DFT results

With HSE06//r2SCAN+rVV10, we obtain for the reaction HBr(g) → Br(surface) + 1/2 H2(g) on Ge(100)-p(2×2) + 12.5 Br/nm², adsorbed on the bare buckled-dimer surface (1.28 nm² cell) (remark: r2SCAN+rVV10 missed its lab check on metals; a rebuilt layer, which a real surface needn't reach) a mean reaction energy between zero coverage and this coverage of -0.69 eV. Calculations on the reaction Ru(tmm)(CO)3 → Ru(tmm)(CO)2* + CO (Ru(tmm)(CO)3 = tricarbonyl(trimethylenemethane)ruthenium) at a full inhibitor layer of (dimethylamino)trimethylsilane (bound by SiMe3(NMe2) + H* → SiC3H9* + C2H7N; 2.5 per nm²) on NH₂/OH/NH-terminated amorphous Si₂N₂O (1.7, 3.4 and 3.4 groups/nm², respectively) (1.18 nm² cell) with ωB97M-V//r2SCAN+rVV10 (remark: not checked against measurements; a spectator ligand has slipped on or left its metal; its edge-sharing tetrahedra may be unusually reactive; one patch of a glass that a learned potential made; the slab has a lower form) yield an adsorbed-product state energy with respect to the isolated reactants of 1.79 eV and an overall reaction energy, separated reactants to separated products of 1.93 eV. With rev-vdW-DF2, we obtain for one hafnium atom on an unsupported 1H-phase NbS₂ monolayer with one sulfur vacancy on the upper side (at the transition state for passing through) a deformation energy of the sheet of 5.29 eV. Calculations on C15 Al₂Y (r2SCAN structure) with r2SCAN + Boltzmann transport with a constant mean free path (remark: not checked against measurements) yield a relative resistivity change in a transverse magnetic field (orbital effect, averaged over three axes, B times mean free path of 100 T nm) of 2.0 %, a relative resistivity change in a transverse magnetic field (orbital effect, averaged over three axes, B times mean free path of 1000 T nm) of 51 %, an ordinary (orbital) longitudinal magnetoresistance averaged over three axes at a field–mean-free-path product of 100 T nm of 1.2 % and an ordinary (orbital) longitudinal magnetoresistance averaged over three axes at a field–mean-free-path product of 1000 T nm of 21 %. With rev-vdW-DF2, we obtain for the reaction Al(CH3)(Cp)* → Al(Cp)* + CH3* on Al-terminated θ-CuAl2(001) (remark: this method puts whole depositions too far uphill; a bond is so stretched that an adsorbate may be little more than its pieces) an energy change of the surface reaction, each species adsorbed on its own of 0.00 eV. With r2SCAN+rVV10, we obtain for the reaction MoO2Cl2 → MoOCl2* + O* at a full inhibitor layer of trimethoxy(propyl)silane (bound by Si(nPr)(OMe)3 → SiC6H15O3* + ½ H2; 1.9 per nm²) on clean (0001) facet of Ru (1.57 nm² cell) (remark: the inhibitors move aside, over an unknown barrier) a qB(reacting Ru, TS) from Bader charge analysis of 0.10 e, a qB(reacting Mo, TS) from Bader charge analysis of 1.65 e and a qB(reacting O, TS) from Bader charge analysis of -1.02 e. With HSE06, we obtain for an Irᵢ center in alpha-quartz silicon(IV) oxide in #154 (charge +1, spin 1, about C2 symmetry, nucleus: O with 2 Si at 1.66 to 1.67 Å and 1 Ir at 2.08 Å, 2.08 Å from the atom with the most spin, mean of 2 alike) a smallest-magnitude principal value of the ¹⁷O hyperfine tensor of 0.66 MHz, a principal component of A(¹⁷O) with the second-largest magnitude of 0.71 MHz, an oxygen-17 hyperfine interaction tensor eigenvalue farthest from zero of -1.62 MHz and a core spin-polarisation contribution to A_iso(¹⁷O) of -0.26 MHz. Calculations on the initial uptake of MoCl5 after the inhibitor pentanenitrile (100 Pa; a layer with a one-molecule gap in each cell wherever it stays) on bare W(110) versus amorphous SiO2 with 4.1 OH per nm² (precursor at 10 Pa) with transition-state theory on r2SCAN+rVV10 (no better than guessing on published processes) (remark: this method missed its lab check on sticking probabilities; first steps on ideal surfaces, not a film's selectivity; one patch of a glass that a learned potential made; the slab has a lower form; this approach missed its lab check on selectivity; uptake on SiO2 may be too low; uptake on W(110) may be too high) yield a log10 uptake rate on W(110) minus log10 uptake rate on SiO₂ at 250 °C of 1.0, a log10 uptake rate on W(110) minus log10 uptake rate on SiO₂ at 400 °C of 1.8 and a log10 uptake rate on W(110) minus log10 uptake rate on SiO₂ at 550 °C of 2.2. With r2SCAN, we obtain for Cr_Ga substitutional defect at a 90° Shockley partial with Ga core in gallium monoarsenide (GaAs) in #216 (Burgers vector 1/6⟨112⟩, line along ⟨110⟩, glide plane (111), core structure: glide set, with the double-period reconstruction, one defect per 16.0 Å of line) (remark: this method missed its lab check in Si) a binding energy to the dislocation in charge state 0 (positive = attractive) of 0.53 eV. With ωB97M-V//PBE0-D3(BJ), we obtain for the gas-phase reaction Al(N(CH3)2)Br2 → AlHBr2 + CH3NCH2 (remark: not checked against measurements) a reaction enthalpy at 298 K of 184.3 kJ mol⁻¹. With LAK on r2SCAN geometries, we obtain for an O atom (neighbours Ga at 1.87 Å (which has 4 O), Zn at 1.92 Å (3 O), Zn at 2.03 Å (4 O), In at 2.52 Å (6 O); 3.32 Å from the defect) at an O vacancy (charge +1; the missing O was bonded to 2 In and 2 Zn; nearest metals Zn at 1.7 Å, In at 2.3 Å, In at 2.8 Å, Zn at 3.1 Å and Ga at 3.1 Å) in amorphous oxide with a metal composition of In:Ga:Zn = 1:1:2 (remark: not checked against measurements; a learned potential made the glass; it may ionize in a larger cell; this form is never the stable one in HSE06) an isotropic component of the ¹⁷O hyperfine tensor of -101 MHz, a smallest-magnitude principal value of the ¹⁷O hyperfine tensor of -87.0 MHz, a principal value of A(¹⁷O) with the second-largest magnitude of -88.0 MHz and an oxygen-17 principal hyperfine parameter A of largest magnitude of -127 MHz. Calculations on substitutional Ru on the Hf site in freestanding 1T-HfS₂ monolayer with r2SCAN+rVV10 (remark: such values missed their lab check) yield an E(0/+) - E_VBM of -0.01 eV, an E_CBM - E(0/+) of 1.63 eV, a charge-state transition energy E(+1/0) on the absolute vacuum scale of -6.71 eV, an E(−/0) - E_VBM of 0.70 eV, an E_CBM - E(−/0) of 0.93 eV and a charge-state transition energy E(0/-1) on the absolute vacuum scale of -6.01 eV. Calculations on Pt on Co's site in hcp Co in P63/mmc with PBEsol yield a site-projected magnetic moment at the solute, μ_solute of 0.4 Bohr magnetons and a difference in total spin moment between the defective and perfect supercells, M(defect) − M(perfect) of -1.1 Bohr magnetons. Calculations on the gas-phase electron-impact dissociative ionization e + WOF → WO⁺ + F + 2e with B2GP-PLYP-D3(BJ)//ωB97X-D3(BJ) (remark: not checked against measurements) yield a reaction threshold energy from thermochemistry at 0 K of 13.68 eV. Calculations on a freestanding (001)-oriented monoclinic Hf₀.₅Zr₀.₅O₂ (P21/c) thin film with a thickness of 2 cation layers (Hf and Zr in alternate planes, with 2 H2O taken up on each face per 27 Å² cell) with r2SCAN+rVV10 (remark: not checked against measurements; sensitive to the arrangement of H) yield a layer-averaged cation Bader charge (cation layer 1, numbered from the side with the higher vacuum level) of 2.66 e and a layer-averaged cation Bader charge (cation layer 2, numbered from the side with the higher vacuum level) of 2.66 e. Calculations on aqueous [IrCl6]³⁻ (octahedral, singlet) with ωB97M-V/SMD//B3LYP-D4 with 12 explicit outer waters yield a total IAO charge of the explicit outer hydration shell of -0.62 e.